Computed values

Formula  Space group  System  Theory  Remark  Result
Co5Pd  P-3m1  on the lattice of Ir5Pd  LAK  -  density of states within about 0.2 eV of the Fermi level 0.971 states/eV per atom; spin polarisation near the Fermi level -72.10 %; largest spin moment on one atom 2.170 μB
C12H12N2Te2  #2  uniaxial strain ε = +1.5% along [001]  r²SCAN+rVV10  -  hole mass (harmonic mean over directions) 1.323 m_e; energy relative to the unstrained cell 0.058 meV/atom; uniaxial stress, positive in tension 0.140 GPa
CH4N2O  #18  under an applied pressure of 0.5 GPa  AK13  doubtful  hole mass (harmonic mean over directions) 3.780 m_e
MnAl2Ge  #63  -3% (010) biaxial strain  PBEsol  -  lattice constant a 3.709 Å; lattice constant b 7.923 Å; lattice constant c 7.644 Å; density 5.367 g/cm³; mean distance to the nearest neighbour 2.435 Å; shortest distance from Al to its first shell of neighbours 2.480 Å
CsCuGeF6  #149  -  PBE0  -  theoretical band gap 3.92 eV
Hf2Fe2In  #127  keeping the Ti2Fe2In lattice  TM  -  magnetic moment 0.49 μB/atom
Rb2NaNbO4  #121  -  PBEsol  without LO-TO splitting  highest zone-center phonon 781 cm-1
HfTaV2O6  #146  -  PBEsol  -  magnetic moment 0.10 μB/atom
Na2K2ZnBi2  #166  -  PET-OMat-S (machine-learned potential)  -  volume 41.5 Å³/atom
NbWFe2Co8  #115  +2.25% (100) biaxial strain  PBEsol  -  volume 11.7 Å³/atom
V2AlB2  #65  -  PBEsol  -  formation energy -0.63 eV/atom
Fe5Ni7  #12  -  PBEsol  -  formation energy -0.04 eV/atom